Calculated properties

LaF3(0001) facet, ligand transfer F* + ZrCl4 → Cl* + ZrFCl3, which hands Cl to a top La atom (originally bonded to 9 F), 1.33 nm² supercell by r2SCAN+rVV10 -> length of the new Cl-La bond in the product 2.92 Å